H + SiH(CH3)3 → H2 + SiH(CH2)(CH3)2 (abstraction, gas phase) was studied in PW6B95-D3(BJ)//ωB97X-D3(BJ), where its reaction enthalpy at 298 K equals -9.5 kJ/mol.

Within hybrid DFT (HSE06), the Sr(C) defect in 3C-silicon carbide is found to have a distance from the Sr atom to its nearest neighbour, Si (charge +1) of 2.50 Å and a displacement of the Sr atom from the lattice site (charge +1) of 0.86 Å.

Within hybrid DFT (HSE06), Cd on Ga's site in wurtzite GaN (space group P63mc) (net spin 1 μB at charge 0 and 0 μB at charge -1) (remark: such values missed their lab check) is found to have an effective phonon energy (charge 0, along the 0/-1 configuration coordinate) of 31 meV, a relaxation energy (charge -1, from the geometry of charge 0) of 0.43 eV, a Huang Rhys factor (charge -1, from the geometry of charge 0) of 8.9, an effective phonon energy (charge -1, along the 0/-1 configuration coordinate) of 39 meV and an emission width at 0 K (electron capture at charge 0) of 0.38 eV.

the Ge–Cl bond-breaking reaction between the F⁻ anion and Ge(OH)3-Cl with water as solvent (3 further explicit waters, etchant at 1 mol/L, associative path) was studied in r²SCAN-D4/SMD//B3LYP-D4 (remark: this method missed its lab check), where its Gibbs energy of the reactant complex relative to the separated reactants (25 °C) equals 0.0 kJ/mol, its Gibbs energy of the first transition state relative to the separated reactants (Ge-F forms, 25 °C) equals 14.1 kJ/mol, its Gibbs energy of the intermediate relative to the separated reactants (adduct, 25 °C) equals -20.9 kJ/mol, its Gibbs energy of the second transition state relative to the separated reactants (Ge-Cl breaks, 25 °C) equals -12.4 kJ/mol and its Gibbs energy of the product complex relative to the separated reactants (25 °C) equals -25.7 kJ/mol.

Within r²SCAN+rVV10, a free-standing (110) film of 8 cation layers cut from monoclinic (P21/c) ZrO2 (with 5 H2O taken up on each face per 39 Å² cell) (remark: not checked against measurements) is found to have a spacing between cation layers 1 and 2 (counted from the surface, mean of both faces) of 1.563 Å, a spacing between cation layers 2 and 3 (counted from the surface, mean of both faces) of 2.082 Å, a spacing between cation layers 3 and 4 (counted from the surface, mean of both faces) of 1.548 Å and a spacing between cation layers 4 and 5 (counted from the surface, mean of both faces) of 2.101 Å.

The reaction OH(surface) + HBr(g) → Br(surface) + H2O(g) on hydroxylated monoclinic HfO2(-111), with 2.3 terminal OH and 2.3 bridging OH per nm², after replacing 0.8 OH per nm² by Br (1.31 nm² cell) was studied in rev-vdW-DF2//r²SCAN+rVV10 (remark: not checked against measurements), where its mean reaction energy (from zero up to this coverage) equals -0.52 eV.

the gas-phase reaction MoOCl4 + Si(NH2)(OSiH3)3 → MoO(NH2)Cl3 + SiCl(OSiH3)3 (second reactant: a molecular model of an amino group on oxide; surface modeled: silicon oxynitride) was studied in PW6B95-D3(BJ)//ωB97X-D3(BJ) (remark: not checked against measurements), where its activation enthalpy at 298 K (from separated reactants, singlet path) equals 9.4 kJ/mol.

Within DFT (r2SCAN), Ga-doped layered hexagonal Al0.75Sc0.25N (16.7% of cation sites, layers held flat) (clamped to the wurtzite phase's (0001) plane at +1% biaxial strain, one quasi-random Al28Sc12Ga8N48 cell) (remark: not checked against measurements) is found to have a lattice constant a of 3.264 Å and a lattice constant c of 4.526 Å.

An O atom (bonded to 3 In and 1 Zn; 2.76 Å from the defect) at an O vacancy (charge 0; the missing O was bonded to 1 In and 3 Zn; nearest metals In at 1.5 Å, Zn at 2.0 Å, Zn at 2.1 Å, Zn at 2.2 Å and Ga at 3.9 Å) in amorphous InGaZnO4 was studied in LAK on r²SCAN geometries (remark: such values missed their lab check; a learned potential made the glass), where its quadrupole coupling C_Q of ¹⁷O equals 2.09 MHz.

the reaction H2O* → OH* + H* on Mo(110) precovered with 15.2 O per nm² (1.12 nm² cell) was studied in harmonic transition-state theory on r²SCAN+rVV10//rev-vdW-DF2 (remark: the same calculation in rev-vdW-DF2 missed its lab check on clean surfaces' barriers; the barrier may be too high, as the path starts above the reactants' lowest state; the surface itself rearranges; the layer rearranges into a higher form than its reference, and a lower one may exist), where its log10 of the reaction probability per collision from the gas (300 °C, if the layer doesn't block it) equals -32.3.

a neutral Sb atom interacting with a neutral Pb atom in vacuum (lowest electronic state found, spin-unrestricted) was studied in scalar-relativistic r²SCAN, where its net number of unpaired spins (0.4 Å apart) equals 3, its net number of unpaired spins (0.45 Å apart) equals 3, its net number of unpaired spins (0.5 Å apart) equals 3, its net number of unpaired spins (0.6 Å apart) equals 5, its net number of unpaired spins (0.7 Å apart) equals 3 and its net number of unpaired spins (0.8 Å apart) equals 3.

Within r²SCAN ΔSCF on r²SCAN+rVV10 geometries, a surface Ir atom (bonded to 9 Ir, and to N of the adsorbate; 0.2 Å above the adsorbate-free surface's top heavy atom; one of 2 alike) beside intact adsorbed Ti(NMe2)4 on uncovered (111) face of iridium (coverage 0.98 per nm²) (remark: its lab check passed, but had no case like this) is found to have a core-level Ir 4f7/2 binding energy (from the Fermi level, calibrated to one measured line) of 60.69 eV, a core-level Ir 4f7/2 binding-energy shift (relative to the substrate's own line) of -0.12 eV, an initial-state part of the Ir 4f7/2 shift (relative to the substrate's own line) of -0.24 eV and a final-state (screening) part of the Ir 4f7/2 shift (relative to the substrate's own line) of 0.12 eV.